BaSrLaBiO6 [Cm] (on the lattice of BaSrLaTaO6) was studied in HSE06, where its strong-absorption onset (α = 10 μm⁻¹) equals 4.674 eV, its reflectance R at λ = 589 nm equals 10.99 %, its real refractive index (589 nm) equals 1.992, its optical extinction coefficient at a wavelength of 589 nm equals 0.000, its real refractive index (193 nm) equals 2.045 and its optical extinction coefficient at a wavelength of 193 nm equals 0.100.
Within SCAN+rVV10, CsRbK2Cl4 [P2/m] is found to have a formation energy of -2.26 eV per atom.
Within PBEsol, C6H8Cl2N2Pd [P2/c] is found to have a direction-averaged hole mass mh (harmonic mean) of 1.063 m0.
Within PET-OMat-S (machine-learned potential), AuSn₃Sr [I4mm, #107] (remark: without LO-TO splitting) is found to have a highest-frequency Γ mode without LO–TO splitting of 167 cm^-1.